{"compound": "RuO4 adsorbed on bare anatase TiO2(101)", "system": "coverage 0.86 per nm², intact", "method": "RPBE-D3//r²SCAN+rVV10", "remark": "not checked against measurements", "adsorption energy, defined as E(adsorbate/surface) − E(surface) − E(free adsorbate) [eV]": -0.71}